Computed values

At the harmonic phonons (r²SCAN, with PBEsol+U's Born charges) level, orthorhombic La3FeO6 (Cmc2_1) (element: O) shows a one-dimensional root-mean-square displacement of oxygen at 0 K from r2SCAN of 0.0597 Å and a one-dimensional root-mean-square displacement of oxygen at 298 K from r2SCAN of 0.09 Å.